DFT results

DFT-r2SCAN run on PtIn₃Ga (C2/m) finished: colour parameter L* = 88, CIELAB a* = 0.00, CIE 1976 b* coordinate = 0.00, C* value in CIELAB color space = 1
DFT-r2SCAN run on SrPd₉As₂ (I4₁/amd) finished: colour parameter L* = 83, CIELAB a* = -2, CIE 1976 b* coordinate = 3, C* value in CIELAB color space = 4